WC predicts that cubic PuAl3 (space group Pm-3m) has a density of states within about 0.4 eV of the Fermi level of 1.054 states/eV per atom and a largest spin moment on one atom of 4.939 μB. r²SCAN+rVV10 gives tetragonal YCo2Al2 (space group I4/mmm) (remark: doubtful: it includes the strain energy of another functional's geometry) an energy of formation of -0.34 eV/atom. SCAN+rVV10 predicts that cubic K2HfPoO6 (space group Fm-3m) has a mean electron mass of 0.33 m_e. PET-OMat-S (machine-learned potential) predicts that cubic CoAu3 (space group Pm-3m) (remark: not the ground state) has a volume of 16.5 Å³/atom. vdW-DF-cx gives rhombohedral Bi2Sn3Sb6 (space group R3m) a density of states within about 0.4 eV of the Fermi level of 0.385 states/eV per atom. SG4 predicts that tetragonal Co4PtAl5 (space group P4/mmm) (biaxially strained by +1.6% in the (001) plane) has a density of states within about 0.2 eV of the Fermi level of 0.504 states/eV per atom, an energy relative to the unstrained cell of 5.083 meV/atom and a mean in-plane stress, positive in tension of 3.985 GPa. HISS predicts that monoclinic niobium diphosphide (NbP2) (space group C2/m) (biaxially strained by -3% in the (010) plane) has a calculated band gap of 0.00 eV. LDA predicts that Te (space group P41) has a bulk modulus of 24 GPa. In the lab, Te (P3121) shows a bulk modulus of 23 GPa (measurement temperature between 1 and 300 K).